Computed values

[PBEsol with a finer k-mesh on r2SCAN+rVV10 geometries] short-circuited Mo(110)/Hf0.5Zr0.5O2(001)/Mo(110) capacitor with a polar Pca2_1 film, 8 cation planes thick, ordered alloy, bcc Mo strained to fit the film, abrupt single-domain model, polarization counted from cubic fluorite, with 1 O added for each outermost cation at its top interface, polarized away from the top interface (remark: not checked against measurements; includes any change in the interface's reconstruction): energy change from the stoichiometric interface (relative to O2 at 0 K, uncorrected) = -3.79 eV per O added
[r2SCAN+rVV10] short-circuited W(110)/Hf0.5Zr0.5O2(001)/W(110) capacitor with a polar Pca2_1 film, 8 cation planes thick, ordered alloy, bcc W strained to fit the film, abrupt single-domain model, polarization counted from cubic fluorite, with 1 O added for each outermost cation at its top interface, polarized toward the top interface (remark: not checked against measurements; includes any change in the interface's reconstruction): energy change from the stoichiometric interface (relative to O2 at 0 K, uncorrected) = -4.11 eV per O added